r2SCAN+rVV10 run on bare Cu(111), surface Cu atom (bonded to 9 Cu, and to Ge of the adsorbate; level with the adsorbate-free surface's top heavy atom) beside intact adsorbed GeCl2, coverage 1.14 per nm² (remark: at best metastable, as a reacted form is lower) finished: smallest bonded Cu–Cu distance = 2.49 Å, largest bond length d(Cu–Cu) = 2.56 Å, bond length between surface Cu and adsorbate Ge = 2.39 Å